trivalent silicon defect bonded to three oxygen atoms near the interface of SiO2 on the polar faces of 4H-SiC, 4.6 Å into the amorphous SiO2 from interface 1, the Si face, (0001), of 4H-SiC against SiO2, total charge 0, reaction: Si-H + H′2 → Si-H′ + HH′ | r²SCAN (remark: one path at one site in one model; only H's modes are counted; the same calculation in HSE06 missed its lab check) | ΔZPE of the forward barrier for H: 0.055 eV | ΔE_ZPE‡ (forward, D): 0.039 eV | ZPE(transition state) − ZPE(final state) for hydrogen: 0.062 eV | zero-point energy correction to the reverse barrier for deuterium: 0.044 eV | reaction ZPE change, products minus reactants, with ¹H: -0.007 eV | ZPE correction to ΔE_rxn with D in place of H: -0.005 eV
decomposition of surface-bound H2O to surface-bound OH and H on Mo(110) with 8.0 coadsorbed O atoms per nm², in-plane cell area 1.12 nm² | rev-vdW-DF2 (remark: this method missed its lab check on clean surfaces' barriers; the barrier may be too high, as the path starts above the reactants' lowest state; any barrier to entering the layer is left out) | energy of the activated complex relative to the reactant in the gas phase: -0.03 eV
InGaZnO4 in the amorphous state, O atom (bonded to 1 In, 1 Ga and 1 Zn; 3.03 Å from the defect) at an O vacancy holding two H (charge +2; as one H on metal and a hydroxyl; the missing O was bonded to 1 In, 1 Ga and 1 Zn; nearest metals Zn at 1.9 Å, Ga at 2.0 Å, In at 2.5 Å, Ga at 2.7 Å and Ga at 3.1 Å) | r²SCAN (remark: such values missed their lab check; a learned potential made the glass) | nuclear quadrupole coupling constant C_Q of ¹⁷O: -3.85 MHz | EFG asymmetry parameter η: 0.77
α-quartz silicon(IV) oxide, Si vacancy defect, spin magnetic moments of 0 and 1 μB in charge states 0 and -1, respectively, metastable in charge state 0 | HSE (remark: may be a broken-symmetry spin state; one charge is never the lowest (negative U); such values missed their lab check) | energy released on relaxing charge state 0 from the equilibrium geometry of charge state -1 to its own: 1.94 eV | energy released on relaxing charge state -1 from the equilibrium geometry of charge state 0 to its own: 1.53 eV
the reaction CH4* → CH3* + H* on Ru(10-15) | harmonic transition-state theory on RPBE//rev-vdW-DF2 | log10 of the forward rate constant in s⁻¹ at 200 °C: 6.3 | log10 of the forward rate constant in s⁻¹ at 300 °C: 7.3 | log10 of the forward rate constant in s⁻¹ at 400 °C: 8.0 | lg(k_rev/s⁻¹) at 300 °C, site-normalised, unit coverages: 4.3 | log10 of the reaction probability per incident gas molecule at 300 °C: -7.5
amorphous HfO2 surface bearing 6.7 OH groups per nm², reaction [C2H5O]* + HfCp(NMe2)3 → NMe2* + [C2H5O]Hf(C5H5)(NMe2)2 (HfCp(NMe2)3 = (cyclopentadienyl)tris(dimethylamido)hafnium) at a full inhibitor layer of ethanol (bound by EtOH + OH* → C2H5O* + H2O; 5.9 per nm²), less one molecule per cell,, A = 1.19 nm² per cell | optB88-vdW//r2SCAN+rVV10 (remark: not checked against measurements; a higher saddle may lie on the way; from a constrained structure, not a true saddle; one patch of a glass that a learned potential made; the constraint may raise the top) | transition-state energy relative to the separated reactants: 1.92 eV | energy barrier with respect to the adsorbed state: 3.12 eV
monoclinic P21/c ZrO2 co-doped with Ge (3.12%) and Ti (3.12%) on the cation sublattice, stress-free, Zr30GeTiO64 SQS supercell, one configuration | r2SCAN+rVV10 | density ρ: 5.781 g/cm³ | effective polar-mode frequency: 343 cm^-1
amorphous In-Ga-Zn-O (In:Ga:Zn = 2:1:1), In atom (bonded to 6 O at 2.07 to 2.42 Å), non-defective cell, melt-quench realization 6 | HSE06 on r2SCAN geometries (remark: such values missed their lab check, which had only other elements; a learned potential made the glass) | nuclear quadrupole interaction constant C_Q(¹¹⁵In): 321 MHz
decomposition of surface-bound CH3OH to surface-bound CH2OH and H on Ir(111) with 13.6 coadsorbed F atoms per nm², in-plane cell area 1.03 nm² | RPBE//rev-vdW-DF2 (remark: not checked against measurements) | surface reaction energy ΔE, each adsorbate in its own cell: 0.39 eV
gas-phase dissociation InMe(hfac) → InMe + hfac, hfac: hexafluoroacetylacetonato | B2GP-PLYP-D3(BJ)//ωB97X-D3(BJ) (remark: not checked against measurements) | bond strength (BDE, 0 K): 2.88 eV
gaseous MoCp2Me2, name: bis(cyclopentadienyl)dimethylmolybdenum | ωB97M-V without VV10//ωB97X-D3(BJ) | μ_tot: 2.44 D
dipolar dissociation (DD) channel e⁻ + AlOI → O⁻ + [AlI]⁺ + e⁻ (gas phase) | PBE0-D3(BJ)//ωB97X-D3(BJ) (remark: not checked against measurements) | thermochemical threshold at 0 K: 11.52 eV
the Σ75 (7-51)[11-2] symmetric tilt grain boundary in fluorite CoSi2 | r²SCAN (remark: not checked against measurements; a lower structure may exist) | grain boundary energy (γgb): 1.218 J/m² | excess volume per unit area: 0.13 angstrom
C2HF3⁻(g) → C2F3⁻(g) + H(g), parent molecule: trifluoroethylene | ωB97M-V//ωB97X-D3(BJ) (remark: not checked against measurements; the ion is at best metastable) | 0 K dissociation energy: 2.02 eV
elemental silicon-I, Se–vacancy complex (Se_Si–Vac_Si), charge -1, spin 1/2, about Cs symmetry, nucleus: Si with 4 Si at 2.36 Å, 4.05 Å from the atom with the most spin, mean of 2 alike | HSE (remark: sensitive to the k-mesh; rough, as it's sensitive to the k-mesh; the isotropic part lacks core polarization) | ²⁹Si A-tensor principal component of least magnitude: -13.6 MHz | ²⁹Si hyperfine parameter A2 (principal values ordered by magnitude): -13.9 MHz | largest-magnitude principal value of the ²⁹Si hyperfine tensor: -20.1 MHz
wurtzite aluminium nitride, B substituting for Al | r²SCAN | shortest B–N bond length, q = +1: 1.63 angstrom | B off-site displacement, q = +1: 0.09 angstrom
the reaction Al(C2H5)(CH3)* → Al(CH3)* + C2H5* on Al-terminated γ-TiAl(110) | harmonic transition-state theory on r2SCAN+rVV10//rev-vdW-DF2 (remark: the same calculation in rev-vdW-DF2 missed its lab check on barriers; no saddle, as the path falls straight to the products; the slab's lower magnetic state isn't used; a reactant or product has no intact minimum) | lg(k_rev/s⁻¹) at 300 °C, site-normalised, unit coverages: 11.2
gas-phase dissociation HfCl2(OEt)⁻ → HfCl(OEt)⁻ + Cl | ωB97M-V//ωB97X-D3(BJ) (remark: not checked against measurements) | 0 K dissociation energy: 5.31 eV
reaction Rh(C2H4)2(acac)(g) + 43/4 O2(g) → Rh(s) + 7 CO2(g) + 2 CO(g) + 15/2 H2O(g), acac: acetylacetonate | optB88-vdW//rev-vdW-DF2 (remark: this method missed its lab check, putting depositions too far uphill) | electronic reaction energy ΔEr: -42.75 eV | reaction free energy at 200 °C with each gas at 1 bar: -45.76 eV | reaction free energy at 300 °C with each gas at 1 bar: -46.41 eV | reaction free energy at 400 °C with each gas at 1 bar: -47.05 eV
gas-phase dissociative electron attachment e⁻ + SnMe(NMe2) → SnMe⁻ + NMe2 | CCSD(T)//ωB97X-D3(BJ) (remark: not checked against measurements) | thermochemical threshold at 0 K: 1.90 eV
dissociation of adsorbed SiClI2 into adsorbed SiClI and an adsorbed I atom on Si-terminated IrSi(011) (axes b < a < c) | r2SCAN+rVV10//rev-vdW-DF2 (remark: the same calculation in rev-vdW-DF2 missed its lab check) | activation barrier relative to the adsorbed reactant: 0.03 eV
H interstitial in 5:1:3 (In:Ga:Zn) amorphous In-Ga-Zn oxide | HSE06 (relaxed in HSE06) (remark: a learned potential made the glass; the activation energy is too high, to judge by measurements) | SD across samples of the long-range migration barrier (from the deepest site), charge +1: 0.13 eV
SnO⁺ + Br + 2e⁻ channel in electron ionization of gaseous SnOBr | r2SCAN-D4//ωB97X-D3(BJ) (remark: not checked against measurements) | thermochemical threshold at 0 K: 11.19 eV
amorphous ternary oxide containing indium and zinc in a mole ratio of 1 to 2, Zn atom (bonded to 3 O at 1.84 to 1.92 Å), non-defective cell, melt-quench realization 1 | r2SCAN with semicore states (remark: such values missed their lab check; a learned potential made the glass) | ⁶⁷Zn quadrupolar coupling constant C_Q: 59.3 MHz
In2O3 in the amorphous state, O atom (bonded to 4 In; 3.36 Å from the defect) at an O vacancy holding one H (charge +1; as H on metal; the missing O was bonded to 3 In; nearest metals In at 2.0 Å, In at 2.2 Å, In at 2.5 Å, In at 3.2 Å and In at 3.7 Å) | HSE06 on r2SCAN geometries (remark: such values missed their lab check; a learned potential made the glass) | nuclear quadrupole coupling constant C_Q of ¹⁷O: -1.99 MHz
H:Ge(001)-2×1 with one B atom paired with the first atom in its dimer, reaction H* + H* → H2(g) (recombinative desorption) at neighbouring atoms of two dimers in one row (Ge-H and Ge-H), no H bonded to B, surface unit cell of 2.56 nm² | HSE06-D3(BJ)//r2SCAN+rVV10 with a ωB97M-V cluster correction (remark: not checked against measurements) | reaction energy to the separated products: 1.79 eV | reaction energy with products still adsorbed: 1.73 eV | energy needed to release the adsorbed product into the gas phase: 0.06 eV
surface-bound cyclo[CCCHCHCHCH] on Si-terminated TiSi2(111) in the C54 structure | rev-vdW-DF2 | shortest C–Si bond length between adsorbate and surface: 1.89 angstrom | shortest C–Ti bond length between adsorbate and surface: 2.47 angstrom | longest intra-adsorbate C-C bond length: 1.43 angstrom
TiN(111) with a full monolayer of O at the next-layer N lattice sites and 1/3 ML H bonded to O, reaction O-H* + HfCp2Cl2 → O-Hf(C5H5)Cl2* + CpH (HfCp2Cl2 = dichlorobis(cyclopentadienyl)hafnium), cell footprint 0.93 nm², gas pressure set to 10 Pa | transition-state theory on r2SCAN+rVV10 (remark: this method missed its lab check on sticking probabilities; a structure isn't fully relaxed; the path was followed in a higher electronic state; with estimated vibrations) | log10 of the prefactor of the reaction from the adsorbed state in s⁻¹ at 250 °C: 11.3 | log10[k(250 °C)/s⁻¹] for the adsorbed precursor state reacting: -5.1
Ar–Cs pair (neutral atoms, isolated), lowest electronic state found, positive when Cs carries the partial positive charge | scalar-relativistic r2SCAN | electric dipole moment μ(r = 2 Å): -0.02 D | electric dipole moment μ(r = 2.2 Å): -0.14 D | electric dipole moment μ(r = 2.4 Å): -0.53 D | electric dipole moment μ(r = 2.6 Å): -0.95 D | electric dipole moment μ(r = 2.8 Å): -1.27 D | electric dipole moment μ(r = 3 Å): -1.46 D
clean copper (111) surface, reaction [C2H3O2]* + Hf(NEtMe)4 → NEtMe* + [C2H3O2]Hf(NEtMe)3* (Hf(NEtMe)4 = tetrakis(ethylmethylamido)hafnium) at a full inhibitor layer of acetic acid (bound by AcOH → C2H3O2* + ½ H2; 6.7 per nm²), less one molecule per cell,, cell footprint 1.48 nm², gas pressure set to 10 Pa | transition-state theory on rev-vdW-DF2//r2SCAN+rVV10 (remark: not checked against measurements; a product has no bond to the surface, and might desorb; an unconfirmed saddle; with estimated vibrations) | log10 of the net rate per site in s⁻¹ at 150 °C, for this reaction in the absence of competing ones: -18.6 | log10 of the net rate per site in s⁻¹ at 250 °C, for this reaction in the absence of competing ones: -15.9 | log10 of the net rate per site in s⁻¹ at 350 °C, for this reaction in the absence of competing ones: -14.0
gaseous Al(SiH3), name: (silyl)aluminium | binary-encounter-Bethe (BEB) theory on Hartree-Fock orbitals with an ωB97M-V threshold (remark: not checked against measurements) | electron-impact total ionization cross section (TICS) at 8 eV: 0.201 Å² | electron-impact total ionization cross section (TICS) at 10 eV: 1.16 Å² | electron-impact total ionization cross section (TICS) at 12 eV: 1.95 Å² | electron-impact total ionization cross section (TICS) at 15 eV: 3.68 Å² | electron-impact total ionization cross section (TICS) at 20 eV: 5.98 Å² | electron-impact total ionization cross section (TICS) at 30 eV: 8.40 Å²
tetragonal (P42/nmc) HfO2:Be with Be at a cation-site fraction of 3.12% and compensating V_O at an O-site fraction of 1.56%, epitaxial constraint: polar phase (111), biaxial strain +2%, orientation of lowest energy for this phase, 1 SQS, Hf31BeO63 | LDA (remark: not checked against measurements; the tetragonal cell is distorted, and is tetragonal only on average) | minimum pseudocubic lattice parameter: 5.013 angstrom | intermediate edge length of the pseudocubic cell: 5.064 angstrom | pseudocubic long-axis length: 5.123 angstrom